Simulation summary

Formula & Symmetry & Case & Method & Remark & Result \\
\hline
Ca$_2$AuCu$_4$As$_3$ & P$\bar{4}$m2 & biaxially strained by +2.4% in the (001) plane, cell otherwise fixed & PET-OMAD-S (machine-learned potential) & - & energy relative to the unstrained cell 9.931 meV/atom; mean in-plane stress, positive in tension 3.630 GPa \\
RuIr$_3$O$_8$ & Immm & (100)-plane biaxial strain: -1% & PET-MAD-S 1.6 (machine-learned potential) & - & energy relative to the unstrained cell 2.872 meV/atom; mean in-plane stress, positive in tension -4.458 GPa \\
Ga$_2$Al$_4$P$_5$As & P3m1 & (0001)-plane biaxial strain: -3% & PET-OMAD-S (machine-learned potential) & - & energy relative to the unstrained cell 20.85 meV/atom; mean in-plane stress, positive in tension -5.565 GPa \\
Si$_5$S$_6$ & C2/m & +0.8% [100] uniaxial strain & PET-OMAD-S (machine-learned potential) & - & energy relative to the unstrained cell 0.258 meV/atom; uniaxial stress, positive in tension 0.627 GPa \\
C$_6$H$_9$N$_3$S$_2$ & P2$_1$ & biaxially strained by +3% in the (001) plane, cell otherwise fixed & rVV10 & - & energy relative to the unstrained cell 0.948 meV/atom; mean in-plane stress, positive in tension 0.454 GPa \\
moganite (silicon(IV) oxide) & - & ε = +3% along [100], all other strain components zero & r²SCAN & - & energy relative to the unstrained cell 2.235 meV/atom; uniaxial stress, positive in tension 2.328 GPa \\
Ge2SeTe & - & sheet, +3% uniaxial strain along a shortest lattice vector, other dimensions held & PBEsol & - & energy relative to the unstrained cell 5.906 meV/atom; uniaxial stress, positive in tension 1.495 N/m \\
ZnCdHg$_4$S$_2$Se$_4$ & Cm & (100)-plane biaxial strain: +1.5% & Stillinger-Weber (force field) & - & energy relative to the unstrained cell 3.481 meV/atom; mean in-plane stress, positive in tension 1.405 GPa \\
BaSr$_2$Ti$_3$O$_9$ & P4/mmm & (100)-plane biaxial strain: +3% & MACE-MPA-0 (machine-learned potential) & - & energy relative to the unstrained cell 21.13 meV/atom; mean in-plane stress, positive in tension 8.472 GPa \\
Zr$_2$TiS$_2$Se$_4$ & P3m1 & (0001)-plane biaxial strain: +2% & r2SCAN+D3(BJ) & - & energy relative to the unstrained cell 8.224 meV/atom; mean in-plane stress, positive in tension 2.769 GPa \\
ordered Sb2S0.5Se0.5Te2 & - & freestanding sheet, uniaxially strained by -2% along a shortest lattice vector & CHGNet 0.3.0 (machine-learned potential) & - & energy relative to the unstrained cell 0.663 meV/atom; uniaxial stress, positive in tension -0.156 N/m \\
NbMo$_3$Se$_7$Te & P3m1 & biaxially strained by +2% in the (0001) plane, cell otherwise fixed & r2SCAN+D3(BJ) & - & energy relative to the unstrained cell 10.67 meV/atom; mean in-plane stress, positive in tension 4.011 GPa \\
Ge$_6$SnSe$_8$ & R$\bar{3}$ & strained +1.2% in shear between [1$\bar{1}$00] and [0001] & rev-vdW-DF2 & - & energy relative to the unstrained cell 0.071 meV/atom; shear stress 0.071 GPa \\
TiCo$_4$Pt & F$\bar{4}$3m & (111)-plane biaxial strain: -1.5% & EAM (force field) & - & energy relative to the unstrained cell 6.252 meV/atom; mean in-plane stress, positive in tension -5.442 GPa \\
Y$_2$C$_3$N$_6$ & C2/m & (001)-plane biaxial strain: -1.2% & r²SCAN & - & energy relative to the unstrained cell 2.386 meV/atom; mean in-plane stress, positive in tension -2.189 GPa \\
Ti$_3$Co$_5$Al$_2$ & P4/mmm & biaxially strained by +2.4% in the (001) plane, cell otherwise fixed & PET-OMat-S (machine-learned potential) & - & energy relative to the unstrained cell 15.94 meV/atom; mean in-plane stress, positive in tension 7.996 GPa \\
CH$_3$Cl$_3$Sn & Pnma & strained +3.6% in shear between [001] and [010] & rVV10 & - & energy relative to the unstrained cell 0.390 meV/atom; shear stress 0.190 GPa \\
MgTiFe$_4$ & F$\bar{4}$3m & ε = +1% along [111], all other strain components zero & SevenNet-0 (machine-learned potential) & - & energy relative to the unstrained cell 0.965 meV/atom; uniaxial stress, positive in tension 2.362 GPa \\
TiPdAu$_6$ & C2/m & -2% [100] uniaxial strain & SevenNet-0 (machine-learned potential) & - & energy relative to the unstrained cell 1.065 meV/atom; uniaxial stress, positive in tension -1.010 GPa \\
Ti3Al & P63/mmc & +1% biaxial strain in the (11-20) plane, other dimensions held & N12 & - & energy relative to the unstrained cell 2.119 meV/atom; mean in-plane stress, positive in tension 2.550 GPa \\
Fe$_2$Co$_9$Pd & P3m1 & ε = +2% along [0001], all other strain components zero & MACE-MPA-0 (machine-learned potential) & - & energy relative to the unstrained cell 4.448 meV/atom; uniaxial stress, positive in tension 5.956 GPa \\
Mg$_2$Cd$_5$Te$_7$ & R3m & (0001)-plane biaxial strain: +1.5% & PET-MAD-S 1.6 (machine-learned potential) & - & energy relative to the unstrained cell 2.871 meV/atom; mean in-plane stress, positive in tension 0.901 GPa \\
C14 YOs2 & P63/mmc & +1.2% biaxial strain in the (0001) plane & PBEsol & doubtful & energy relative to the unstrained cell 4.193 meV/atom \\
Cd$_3$Hg$_2$ZnTe$_6$ & P3m1 & (0001)-plane biaxial strain: +1.6% & r²SCAN & - & energy relative to the unstrained cell 3.767 meV/atom; mean in-plane stress, positive in tension 1.159 GPa \\
Sc5AgS8 & F-43m & +1% biaxial strain in the (111) plane, other dimensions held & SevenNet-l3i5 (machine-learned potential) & - & energy relative to the unstrained cell 2.177 meV/atom; mean in-plane stress, positive in tension 1.529 GPa \\
AlGaS$_2$Te & Pmm2 & strained +4.5% in shear between [100] and [001] & PBEsol & - & energy relative to the unstrained cell 3.356 meV/atom; shear stress 0.954 GPa \\
K2NiF4-type dicalcium germanate & - & ε = +1.5% along [110], all other strain components zero & TPSS & - & energy relative to the unstrained cell 1.715 meV/atom; uniaxial stress, positive in tension 3.492 GPa \\
Ga6TeSe2S3 & P3m1 & +0.5% uniaxial strain along [1-100] & BEEF-vdW & doubtful: the cells may differ in a second way, such as a distortion that only some of them made, so their differences needn't come from the stated change & energy relative to the unstrained cell -0.070 meV/atom \\
Ge$_6$Se$_5$Te & C2/m & +0.5% [010] uniaxial strain & PBEsol & - & energy relative to the unstrained cell 0.124 meV/atom; uniaxial stress, positive in tension 0.436 GPa \\
Y$_2$OsPt$_3$Si$_4$ & P$\bar{4}$m2 & biaxially strained by +2.4% in the (001) plane, cell otherwise fixed & PET-OMat-S (machine-learned potential) & - & energy relative to the unstrained cell 20.52 meV/atom; mean in-plane stress, positive in tension 7.554 GPa \\
SrPb$_5$Te$_6$ & C2/m & (001)-plane biaxial strain: -1.5% & PBEsol & - & energy relative to the unstrained cell 2.697 meV/atom; mean in-plane stress, positive in tension -0.847 GPa \\
CdHg$_4$Se$_5$ & I$\bar{4}$ & (001)-plane biaxial strain: -1.5% & Stillinger-Weber (force field) & - & energy relative to the unstrained cell 2.812 meV/atom; mean in-plane stress, positive in tension -1.070 GPa \\